Simulation summary

In4Sb3Se (I-42m), neutral In-on-Sb antisite (site 1 of 2), 32-atom cell by HSE06 → electronic density of states near the Fermi level (within about 0.4 eV) 0.186 states/eV per atom
ZnGeSe (P3m1, no. 156) by vdW-DF3-opt2 → electronic density of states near the Fermi level (within about 0.4 eV) 0.353 states/eV per atom
MgRh2Pt (P4/mmm) by MS1 → electronic density of states near the Fermi level (within about 0.4 eV) 0.741 states/eV per atom
Ta3B2 (P4/mbm), In substituting for Ta (12-fold site), 1 in 18 by PBEsol → electronic density of states near the Fermi level (within about 0.4 eV) 0.300 states/eV per atom
La-Cu-Ga-Al compound La2Cu3Ga4Al (P-4m2, no. 115), neutral copper monovacancy (4-fold site), supercell of 30 atoms by PBEsol → electronic density of states near the Fermi level (within about 0.4 eV) 0.493 states/eV per atom
HfTiTe6 (P1) by rVV10 → electronic density of states near the Fermi level (within about 0.4 eV) 0.384 states/eV per atom, ΔH_mix relative to HfTe3 (P21/m) and TiTe3 (P21/m) 4.461 meV/atom
TaW4 (I4/m), neutral W vacancy, 25-atom cell by r2SCAN → electronic density of states near the Fermi level (within about 0.4 eV) 0.508 states/eV per atom
YRuIrSi2 (I-4m2), Pd substituting for Ru, 20% Pd by HISS → electronic density of states near the Fermi level (within about 0.4 eV) 0.238 states/eV per atom